Simulation summary

* diamond cubic Si (space group No. 227), carbon–carbon complex (C_Si–C_i), charge 0, spin 1, about D2d symmetry, nucleus: Si with 4 Si at 2.34 to 2.36 Å, 3.95 Å from the atom with the most spin, mean of 4 alike: hybrid DFT (HSE06) spin density integrated over the atom's Voronoi cell -0.001 electrons, p contribution to the site's PAW-sphere spin magnetisation -0.001 electrons